First-principles data

r2SCAN run on Rh2Zn4GeSi (11-20) surface (P-6m2), 6.1 Å film finished: work function = 4.74 eV
PET-OMat-S (machine-learned potential) run on Co4SiGe3 (Cm) finished: volume = 13.0 Å³/atom
r2SCAN run on RbRuF6, (11-20)-oriented film, about 8 Å thick, with Cl for the outermost F finished: ionization energy = 7.84 eV
vdW-DF2 run on Hf2TiVO8 (Pmmm), neutral Ti on the Hf site (site 2 of 2), 36-atom cell finished: net spin moment of the cell = 3 μB, largest spin moment on one atom = 1.038 μB
r2SCAN run on Nb3Au2, (110)-oriented film, about 10 Å thick, with Ta for the outermost Nb finished: density of states within about 0.2 eV of the Fermi level = 0.658 states/eV per atom
PBEsol run on Mg2ZnHg7S6Se4 (C2) finished: energy of mixing from MgZn4S3Se2 and MgHg4S3Se2 in the I-4m2 structure = 0.744 meV/atom
PBEsol+D3(BJ) run on LiGaSi2O6 (C2/c), Bi atom occupying a Si lattice site, 1 in 8 (remark: doubtful: it includes the strain energy of another functional's geometry) finished: substitution energy = 8.53 eV
HSE06 run on Y2AuZn3Ga4 (C222), Al atom occupying a Ga lattice site (site 1 of 3), 1 in 12 finished: density of states within about 0.4 eV of the Fermi level = 0.282 states/eV per atom
PBEsol run on NbIr (Pmma), Hf atom occupying a Nb lattice site (site 1 of 2), 1 in 12 finished: substitution energy = -0.33 eV
r2SCAN run on TaNbMoP3 (Cm), neutral P vacancy defect (next to 2 Mo, 1 Nb and 3 Ta), 36-atom cell finished: density of states within about 0.4 eV of the Fermi level = 0.426 states/eV per atom
HISS run on V5GaAl2 (100) surface (I4/mmm), 5.5 Å film finished: calculated band gap = 0.00 eV
HSE12s run on MgRuIn2 (110) surface (Cmcm), 9.7 Å film (remark: doubtful: it includes the strain energy of another functional's geometry) finished: surface energy = 1.34 J/m2
r²SCAN+SOC run on Zr4Zn3Al (P4/mmm), neutral B interstitial, 32-atom cell finished: density of states within about 0.4 eV of the Fermi level = 0.601 states/eV per atom
HSE06 run on ZrPd4Al3 (10-10) surface (R-3m), 6.3 Å film finished: calculated band gap = 0.00 eV
HSE06 run on MgCO3 (P321) finished: calculated widest gap near the Fermi level = 6.973 eV, calculated gap between filled and empty levels = 6.973 eV
PBEsol run on CaPuO4 (11-20) surface (R-3m), 5.8 Å film finished: largest spin moment on one atom = 2.602 μB